Crystal & Space group & System & Method & Remark & Result & observed \\
\hline
Nb4Mo3Co2 & P-3m1, No. 164 & - & r2SCAN+rVV10 & - & DOS near EF (about ±0.2 eV) 0.776 states/eV per atom; spin polarization P close to the Fermi level 37.65 %; highest spin moment of any atom 1.637 μB & - \\
V3W2 & C2/m & - & optB88-vdW & - & DOS near EF (about ±0.2 eV) 1.046 states/eV per atom & - \\
MnWN2 & P6_3/mmc, No. 194 & - & DFT-LDA & - & DOS near EF (about ±0.2 eV) 0.453 states/eV per atom; GH 209.4 GPa; Hill Young's modulus EH 518.5 GPa; elastic tensor component C11 649.0 GPa; elastic tensor component C12 196.3 GPa; elastic tensor component C13 156.0 GPa & - \\
Rb2VBr5 & I4mm, No. 107 & uniaxial strain ∥ [001]: -1.6% & r2SCAN meta-GGA & doubtful: the average over energy may be far from the value at the Fermi level itself, and can even change the other way & DOS near EF (about ±0.2 eV) 0.697 states/eV per atom & - \\
Ti2CoVSi2 & R3m & - & r2SCAN meta-GGA & - & DOS near EF (about ±0.2 eV) 0.324 states/eV per atom; spin polarization P close to the Fermi level -29.70 %; GH 82.80 GPa; Hill Young's modulus EH 209.9 GPa; elastic tensor component C11 287.8 GPa; elastic tensor component C12 115.3 GPa & - \\
NbWGe2Si2 & C2/m, No. 12 & ε_biax = -1.6% in the (001) plane & r2SCAN meta-GGA & - & DOS near EF (about ±0.2 eV) 0.253 states/eV per atom; energy difference ΔE with respect to the unstrained lattice 10.01 meV per atom; ⟨σ∥⟩ (tension positive) -6.706 GPa & - \\
PtPd2Tl & P4/mmm & -0.8% biaxial strain in the (001) plane & DFT (PBEsol) & - & DOS near EF (about ±0.2 eV) 0.918 states/eV per atom; mean magnitude of the group velocity on the Fermi surface 3.263 10⁵ m/s; energy difference ΔE with respect to the unstrained lattice 1.035 meV per atom; ⟨σ∥⟩ (tension positive) -0.975 GPa & - \\
MoTi4N5 & I4/mmm, No. 139 & - & DFT (PBEsol) & - & DOS near EF (about ±0.2 eV) 0.429 states/eV per atom; GH 168.9 GPa; Hill Young's modulus EH 429.6 GPa; elastic tensor component C11 554.0 GPa; elastic tensor component C12 266.3 GPa; elastic tensor component C13 129.5 GPa & - \\
Mg4Rh2PtAu & R-3m, No. 166 & +1% biaxial strain parallel to (0001), zero out-of-plane strain & DFT (PBEsol) & - & DOS near EF (about ±0.2 eV) 0.190 states/eV per atom; energy difference ΔE with respect to the unstrained lattice 2.747 meV per atom; ⟨σ∥⟩ (tension positive) 2.933 GPa & - \\
MgZn4Se2Te3 & C2/m, No. 12 & at 1.5 GPa & r2SCAN meta-GGA & - & DOS near EF (about ±0.2 eV) 0.232 states/eV per atom & - \\
β′-TaRu & - & at 12 GPa & MS-B86bl & - & DOS near EF (about ±0.2 eV) 0.927 states/eV per atom; mean magnitude of the group velocity on the Fermi surface 5.304 10⁵ m/s & - \\
W3Pt & Pm-3n, No. 223 & +2% biaxial strain parallel to (001), zero out-of-plane strain & vdW-DF-cx & - & DOS near EF (about ±0.2 eV) 0.962 states/eV per atom & - \\
Co2HfSi2 & I4/mmm, No. 139 & - & MVS & - & DOS near EF (about ±0.2 eV) 0.550 states/eV per atom & - \\
beta-MnB & - & - & DFT (PBEsol) & - & DOS near EF (about ±0.2 eV) 0.603 states/eV per atom; spin polarization P close to the Fermi level 31.24 %; highest spin moment of any atom 1.815 μB; MAE (positive for easy axis) 0.005 meV per atom; E_MCA/V (easy axis positive) 0.089 MJ/m³; orbital contribution to the magnetic moment of the most magnetic element 0.018 μB & - \\
Ca5PdAu4 & P4/mmm, No. 123 & - & DFT (PBEsol) & doubtful: the k-mesh, or the interpolation on it, may be too coarse & DOS near EF (about ±0.2 eV) 0.533 states/eV per atom & - \\
YTaGe & I4/mmm, No. 139 & same cell size and shape as YZrGe & DFT (PBEsol) & - & DOS near EF (about ±0.2 eV) 1.023 states/eV per atom & - \\
Mg2Y6N & Fm-3m, No. 225 & ε_biax = -2.4% in the (001) plane & DFT-LDA & - & DOS near EF (about ±0.2 eV) 1.262 states/eV per atom & - \\
Hf3NbC2Si2 & P3m1, No. 156 & uniaxial strain ∥ [1-100]: +3% & r2SCAN meta-GGA & - & DOS near EF (about ±0.2 eV) 0.412 states/eV per atom; energy difference ΔE with respect to the unstrained lattice 7.136 meV per atom; σ_uniaxial (tensile > 0) 5.337 GPa & - \\
Fe3GaN & Cmcm & +1.5% biaxial strain in the (001) plane, other dimensions held & DFT (PBEsol) & - & DOS near EF (about ±0.2 eV) 0.854 states/eV per atom; spin polarization P close to the Fermi level -56.74 %; highest spin moment of any atom 1.855 μB; energy difference ΔE with respect to the unstrained lattice 6.381 meV per atom; ⟨σ∥⟩ (tension positive) 6.230 GPa & - \\
Mn2FeCoC4 & I-4 & - & SOGGA & - & DOS near EF (about ±0.2 eV) 0.431 states/eV per atom; spin polarization P close to the Fermi level -89.61 %; highest spin moment of any atom 0.722 μB & - \\
RuRhCo2Al4 & I4/mmm & +0.75% biaxial strain in the (001) plane & optB88-vdW & - & DOS near EF (about ±0.2 eV) 0.291 states/eV per atom & - \\
Heusler MnCo2Si & Fm-3m, No. 225 & ε_biax = +1% in the (111) plane & HSE06 hybrid DFT & - & DOS near EF (about ±0.2 eV) 0.218 states/eV per atom; spin polarization P close to the Fermi level 56.20 %; highest spin moment of any atom 3.459 μB & unstrained MnCo2Si (L21, Fm-3m): ordered moment = 3.6 μB (for Mn) \\
ZrRu5Si4 & P4/mmm & +1.12% shear strain between [001] and [100] & HSE06 hybrid DFT & - & DOS near EF (about ±0.2 eV) 0.276 states/eV per atom; energy difference ΔE with respect to the unstrained lattice -0.427 meV per atom; shear stress τ -0.171 GPa & - \\
Mn4CoPtNi4 & P4/m, No. 83 & ε_biax = +2% in the (001) plane & r2SCAN meta-GGA & not the ground state & DOS near EF (about ±0.2 eV) 0.440 states/eV per atom; spin polarization P close to the Fermi level -21.50 %; highest spin moment of any atom 3.688 μB & - \\